Simulation summary

compound & symmetry & theory & result \\
\hline
monoclinic V4AlLiO6 & #12 & PBE+U & largest atom-resolved magnetic moment 2.17 μ_B; saturation magnetisation μ_0M_s 0.00 T; min(E_non-FM) − EFM -273 meV per magnetic atom \\
cubic Ga3Mg & #221 & DFT-PBE & ρ 5.17 g cm⁻³; energy relative to competing phases 13 meV atom⁻¹; E_coh 2.43 eV per atom; total DOS at the Fermi energy 0.33 per eV per atom \\